Calculated properties

| Formula | Space group | System | Functional | Result |
|---|---|---|---|---|
| rhombohedral ordered HgSe0.25Te0.75 | R3m | -3% biaxial strain in the (0001) plane | MACE-MPA-0 (machine-learned potential) | volume 34.2 Å³/atom |
| Al2InGaTeSe3 | - | sheet, -2% biaxial strain in its plane | DFT-LDA | calculated smallest direct gap 1.711 eV |